Computed values

formula; case; theory; remark; Hf IAO charge (ground state) [e]
amorphous SiO2 with an orthorhombic Hf0.5Zr0.5O2(100) overlayer; "Hf atom (bonded to 6 O at 1.93 to 2.31 Å; 2.0 Å from the defect's centre; 1.4 Å into the orthorhombic Hf0.5Zr0.5O2 from the interface) at an O vacancy (charge 0; 1.8 Å into the orthorhombic Hf0.5Zr0.5O2 from the interface) in a stack"; HSE06; "one small model of the interface; the alloy is an ordered stand-in"; 1.32
HfO2 on InAs(001) with In termination; "Hf atom (bonded to 7 O at 1.98 to 2.21 Å; 5.9 Å into the amorphous HfO2 from the interface) in a stack"; HSE06; one small model of the interface; 1.48